DFT results

Calculations on K2AcSbSe4 (P2/m, #10) with BLYP yield a mean electron mass of 0.30 electron masses.

Calculations on RbBrF2 (P63/mmc) (+1.5% shear strain between [0001] and [1-100]) with HSE06 yield a theoretical smallest direct gap of 4.627 eV.

With r2SCAN, we obtain for ordered Cs0.75Rb0.25I (Cmmm, #65) a volume of 57 Å³ per atom.

Calculations on Sr2Rh3Zn (R-3m) (on the lattice of La2Rh3Zn) with r2SCAN+SOC yield a density of states within about 0.2 eV of the Fermi level of 0.619 states/eV per atom.

With N12, we obtain for Cd4SSe2Te (I-42m) an energy of formation of -0.5 eV per atom.

With HSE06, we obtain for RbBaHgAs (F-43m, #216) a density of 6.044 g/cm³, a mean distance to the nearest neighbour of 3.543 Å, a lattice constant a of 8.181 Å and a mean distance from the Rb site to its 8 nearest neighbours of 3.543 Å.

With PBEsol, we obtain for β1-trinickel silicide (remark: doubtful) an electron-phonon coupling constant λ of 0.108 and an electrons' mean free path at 300 K of 10.90 nm.

With HSE06, we obtain for Ga3NAs2 (I-4m2) (+1.5% biaxial strain in the (001) plane, other dimensions held) a theoretical band gap of 0.3 eV.

Calculations on Zr2Ga (P63/mmc) with PBEsol yield a theoretical band gap of 0.0 eV. In experiments on Zr2Ga (C16, I4/mcm), the band gap is 0 eV (a metal, no gap).

With EV93, we obtain for ordered Ge0.5Si0.5C (R3m, #160) a theoretical band gap of 0.6 eV.

Calculations on Cd2Zn3Se4Te (Imm2, #44) with r2SCAN yield a volume of 26 Å³ per atom.

Calculations on Ga5AlP4As2 (P3m1, #156) (+2% strain along the [11-20] axis, no transverse cell relaxation) with GFN1-xTB (tight binding) yield an energy relative to the unstrained cell of 2.534 meV/atom and a uniaxial stress, positive in tension of 1.677 GPa.

Calculations on Y2ScInN4 (Cmmm, #65) (+2.4% equibiaxial strain in (001), other strain components zero) with TM yield an energy relative to the unstrained cell of 18.50 meV/atom and a mean in-plane stress, positive in tension of 9.245 GPa.

With r2SCAN+rVV10, we obtain for LaSc2In3N6 (P3m1, #156) a mean electron mass of 0.65 electron masses.

With PBEsol, we obtain for ordered Ge0.5Si0.5O2 (Cmmm, #65) (-2% biaxial strain parallel to (001)) a volume of 8 Å³ per atom.

Calculations on AgHgPTe4 (Pc, #7) with SevenNet-l3i5+D3(BJ) (machine-learned potential) (remark: without LO-TO splitting) yield a top optical phonon of 313 cm⁻¹.